r²SCAN+U+rVV10 predicts that C2H14F2Fe2N2O10S2 (P-1, No. 2) has an average Bader volume of N of 12.7 Å³, an average Bader volume of H of 3.1 Å³, an average Bader volume of Fe of 9.6 Å³, an average Bader volume of C of 7.6 Å³, an average Bader volume of O of 15.7 Å³ and an average Bader volume of S of 3.5 Å³.
r²SCAN+rVV10 predicts that BaLaAs2S6 (P2_1/c, No. 14) has a formation energy per atom of -1.30 eV/atom.
r²SCAN+rVV10 gives FrBaAsSe4 (P2_1/m, No. 11) an occupied Se 4p band centre relative to the VBM of -1.64 eV.
DFT-r2SCAN predicts that Ni2Bi3 (R-3c) has a minimum nickel–bismuth bond distance d_min of 2.65 Å.